First-principles data

| Formula | Space group | System | Functional | Remark | Result | experiment |
|---|---|---|---|---|---|---|
| RuNiAl2 | Cmmm | - | DFT-r2SCAN | - | calculated density 7.083 g cm⁻³; mean nearest-neighbour (NN) spacing 2.508 Å; a-axis length 5.739 Å; cell length b 11.55 Å; c lattice constant 3.024 Å; mean bond length between the Ni site and its 8 nearest neighbours 2.536 Å | - |
| LaNiZnGe2 | I-4m2, #119 | - | SevenNet-l3i5 (machine-learned potential) | without LO-TO splitting | ω_max(Γ) 219 1/cm | - |
| TaNbPt2S6Se2 | Cm | -1.5% biaxial strain in the (001) plane | r2SCAN+D3(BJ) | without LO-TO splitting | ω_max(Γ) 415 1/cm | - |
| Pb3WO6 | C2/m, #12 | - | DFT-HSE06 | - | ω_max(Γ) of the simulation cell 805.8 1/cm | - |
| WSi2 | Fddd | - | DFT-PBEsol | - | calculated density 9.968 g cm⁻³; mean nearest-neighbour (NN) spacing 2.580 Å; a-axis length 4.558 Å; cell length b 7.881 Å; c lattice constant 8.906 Å; mean bond length between the W site and its 10 nearest neighbours 2.614 Å | WSi2 (tetragonal, I4/mmm): density = 9.87 g/cm³ (theoretical density) |
| K3RbSr4Bi4 | I4mm | - | DFT-PBEsol | - | bulk modulus 15 GPa | - |
| Ti2NiPd5 | I4/mmm | - | DFT (LDA) | doubtful: it includes the strain energy of another functional's geometry | mixing energy relative to TiNi3 and TiPd3 in the Pm-3m structure 28.12 meV/atom | - |
| Li3NbS3Te | R3m, #160 | ε_biax = -1% in the (0001) plane | DFT-r2SCAN | - | a-axis length 8.937 Å; c lattice constant 10.15 Å; calculated density 2.394 g cm⁻³; mean nearest-neighbour (NN) spacing 2.390 Å; shortest Te–X distance (X in the first shell) 2.617 Å; longest center-to-vertex distance in the Te coordination polyhedron 2.893 Å | - |
| AgCuAsO4 | I-4, #82 | - | PBEsol+SOC | - | highest spin magnetic moment among all atomic sites 0.522 μ_B; max. abs. orbital moment on a single atom 0.110 μ_B | - |
| Y2Ge2O7 | C2/m, #12 | ε_biax = -1% in the (001) plane | DFT-r2SCAN | - | energy relative to the unstrained structure 1.617 meV/atom; direction-averaged in-plane stress σ_ip (positive for tension) -1.848 GPa | - |
| LaHfNi2 | Amm2, #38 | - | GAM | - | calculated band gap 0.0 eV | - |
| L12 VIr3 | - | 9 GPa | DFT-HSE06 | - | lowest optical-branch frequency at the BZ center (negative for an imaginary mode) 130.5 1/cm | - |